Simulation summary

According to LAK, aluminium diboride (space group P6/mmm, No. 191) (remark: not checked against measurements) has a product ρλ of resistivity and mean free path (constant mean free path, along a) of 11.2 ×10⁻¹⁶ Ω m², a product ρλ of resistivity and mean free path (constant mean free path, along c) of 6.67 ×10⁻¹⁶ Ω m² and a product ρλ of resistivity and mean free path (constant mean free path, averaged over directions) of 9.13 ×10⁻¹⁶ Ω m².

According to rev-vdW-DF2, the Si-terminated C49-TiSi2(021) slab (cell edges a < c < b) with adsorbed SiF3N(CH3)2 (remark: this method missed its lab check on binding energies) has a harmonic free energy of adsorption at 10 Pa (200 °C) of 0.78 eV, a harmonic free energy of adsorption at 10 Pa (300 °C) of 1.04 eV and a harmonic free energy of adsorption at 10 Pa (400 °C) of 1.30 eV.

According to PBE0-D3(BJ)//ωB97X-D3(BJ), the gas-phase oxidative addition RhCp + SiH2Cl2 → RhH(SiHCl2)Cp (remark: the same calculation in ωB97M-V missed its lab check on transition metals' reaction enthalpies) has a reaction enthalpy at 298 K of -218.1 kJ/mol.

According to r2SCAN with HSE06 band edges, Be on Ge's site in GeSi3 (space group P-4m2) (an ordered alloy) (remark: a further charge may be stable; this method missed its lab check) has a highest stable charge of 0.00 e and a lowest stable charge of -2 e.

According to CCSD(T)//ωB97X-D3(BJ), the capture of a free electron by vapor-phase AlCl3(CO) with dissociation to AlCl3⁻ + CO (remark: not checked against measurements) has a thermochemical threshold energy at 0 K of -0.86 eV.

At the HSE06 + transition-state theory with a kT/h prefactor level, an N dangling bond (backed by three Ga) near the interface of Si3N4 on the polar faces of GaN (0.8 Å into the GaN from interface 2, the N face, (000-1), of GaN against Si3N4, total charge 0, reaction: N• + H2 → N-H + H) (remark: one path at one site in one model; the released atom ends up bonded, not free; the reactants have a lower arrangement; not checked against measurements) shows a log10 of the zero-point-corrected forward rate per second (at 125 °C) of 10.9 and a log10 of the zero-point-corrected forward rate per second (at 400 °C) of 12.0.

According to harmonic transition-state theory on r2SCAN+rVV10//rev-vdW-DF2, the surface reaction CH3CCCCH3_ads → CH3CCCCH2_ads + H_ads on RhAl(110), Al/Rh termination (remark: the same calculation in rev-vdW-DF2 missed its lab check on barriers) has a log10 of the forward rate constant in s⁻¹ (200 °C) of 6.2, a log10 of the forward rate constant in s⁻¹ (300 °C) of 7.3, a log10 of the forward rate constant in s⁻¹ (400 °C) of 8.1 and a log10 of the backward rate constant in s⁻¹ (300 °C, per site at unit coverages) of 4.5.

According to HSE06, P replacing Mg in rutile magnesium difluoride (with the pure elements as reservoirs) (remark: not checked against measurements) has a formation energy with Fermi level at valence band top (charge -2) of 24.36 eV and a formation energy with Fermi level at valence band top (charge -3) of 32.91 eV.

According to r2SCAN + one-dimensional multiphonon theory with HSE06 coupling, Al replacing Hf in monoclinic hafnium dioxide (net spin 2 μB at charge +1 and 1 μB at charge 0) (remark: the same atoms are lower as another defect; one charge would lose its carrier to a band; the host also self-traps holes; from an extrapolated curve; near or past the s-wave limit, so it only shows fast capture; such values missed their lab check badly, and real capture can be far faster) has a direct multiphonon capture cross-section at 300 K (hole capture at charge 0) of 1.1e-17 cm².

According to PBEsol on HSE06 geometries, the complex formed by a H interstitial and Ge replacing Al in alpha-aluminium oxide (charge +1, spin 1/2, about C1 symmetry, nucleus: Al with 6 O at 1.83 to 1.99 Å, 3.45 Å from the atom with the most spin) (remark: this charge is never the stable one; the isotropic part lacks core polarization) has an isotropic ²⁷Al hyperfine coupling a of 14.9 MHz and an axial ²⁷Al hyperfine coupling b (A∥ = a + 2b) of 1.37 MHz.

At the HSE06 (partly with r2SCAN force constants) + T-matrix and Boltzmann transport level, an O interstitial in wurtzite aluminium nitride (neutral, 1e20 defects/cm³, averaged over directions) (remark: the same calculation in r2SCAN missed its lab check) shows a lattice thermal conductivity at 300 K (free paths limited by boundaries to 20 nm) of 30.4 W/(m K), a lattice thermal conductivity at 300 K (free paths limited by boundaries to 100 nm) of 66.3 W/(m K) and a lattice thermal conductivity at 300 K (free paths limited by boundaries to 1000 nm) of 117 W/(m K).

At the PBEsol level, yttrium-doped wurtzite Al0.83Sc0.17N (16.7% of cation sites) (stress-free, one quasi-random Al32Sc8Y8N48 cell) (remark: the same calculation in r2SCAN+rVV10 missed its lab check) shows an optical permittivity perpendicular to c of 5.55 and an optical permittivity along c of 5.74.

According to r2SCAN+rVV10, pseudomorphic Al on bare θ-TaN(0001), ending in Ta (3 monolayers) (remark: the slab's magnetism may be an artefact) has a work function of 4.18 eV, a shortest distance from the first layer to substrate Ta of 2.82 Å, a Bader charge per atom of the first layer of 0.14 e and a magnitude of the top layer's Hirshfeld spin moment per atom of 0.00 μB.

At the rev-vdW-DF2 level, La substitutional at the W site of freestanding single-layer 2H-WSe2 (remark: such values missed their lab check) shows a transition level above valence band (-1/-2) of 1.48 eV, a transition level below conduction band (-1/-2) of 0.12 eV and a transition level relative to the vacuum level (-1/-2) of -3.84 eV.

At the r2SCAN level, a Ga atom (bonded to 4 O; 3.45 Å from the defect) at an O vacancy holding one H (charge -1; as H on metal; the missing O was bonded to 2 In and 1 Ga; nearest metals Ga at 2.0 Å, In at 2.6 Å, In at 2.9 Å, Ga at 2.9 Å and Zn at 3.3 Å) in low-density amorphous InGaZnO4 (5.53 g/cm³) (remark: not checked against measurements; a learned potential made the glass; metals trap two of the electrons, and in HSE06 such forms are almost never as stable as charge +1; without the cell's charged background, about 0.2 eV higher per unit of positive charge; with the core hole its sign may differ) shows an initial-state Ga 1s binding-energy shift (relative to its element's mean in the defect-free film) of -0.34 eV and an initial-state Ga 1s binding-energy shift (relative to the same atom without the defect) of 0.01 eV.

According to r2SCAN ΔSCF on HSE06 geometries, an O atom (bonded to 4 Hf at 2.13 to 2.26 Å; 3.3 Å from the defect's centre; 5.1 Å into the monoclinic HfO2 from the interface) at interstitial H (charge +1; 4.8 Å into the monoclinic HfO2 from the interface) in a stack of m-HfO2(001) on a-SiO2 (remark: atoms' shifts narrowly missed their lab check; one small model of the interface) has a core-level O 1s binding-energy shift (relative to the mean line inside the monoclinic HfO2 without the defect) of 0.44 eV.